Simulation summary

Compound; Space group; Case; Method; Result
orthorhombic Cu2TeS2Se2; Fmm2; two-dimensional crystal, 1 layer; PBE+D3(BJ); "mean nearest-neighbour distance 2.369 angstrom; vertical height h between the lowest and highest atoms 2.908 angstrom; lattice parameter along the a axis 7.621 angstrom; unit-cell parameter b 7.791 angstrom"
tetragonal Pt6Ag5Au intermetallic; I4/mmm; -; PET-OMat-S (machine-learned potential); E_f 0.0 eV per atom